| formula | symmetry | method | result |
|---|---|---|---|
| ScPtZn3 | Pm-3m | r2SCAN | imaginary part of the interband dielectric function at 0.5 eV 124; imaginary part of the interband dielectric function at 0.75 eV 51; imaginary part of the interband dielectric function at 1 eV 24; imaginary part of the interband dielectric function at 1.25 eV 27; imaginary part of the interband dielectric function at 1.5 eV 25; imaginary part of the interband dielectric function at 2 eV 14 |
| orthorhombic Fe4CaO6 | #63 | r2SCAN+U | bulk modulus divided by modulus of rigidity 2.36; speed of sound (longitudinal) 7.18 km/s; speed of sound (transverse waves) 3.74 km/s; Debye sound velocity vD 4.19 km/s; Debye temperature 567 K; glass limit of κ_lat 1.7 W/m-K |
| monoclinic Ca3Ge3Si | #12 | r2SCAN | average atomic basin volume of calcium from Bader analysis 14.9 Å³; average atomic basin volume of germanium from Bader analysis 31.0 Å³; average atomic basin volume of silicon from Bader analysis 23.2 Å³ |
| monoclinic yttrium polyphosphate | #11 | r2SCAN | electron effective mass for density of states calculations 0.56 m_0; CB effective density of states at room temperature 1e+19 cm⁻³; energy separation to the next conduction band 0.59 eV; mh* 11 m_0; valence band DOS mass 11 m_0; effective DOS Nv (T = 300 K) 9.4e+20 cm⁻³ |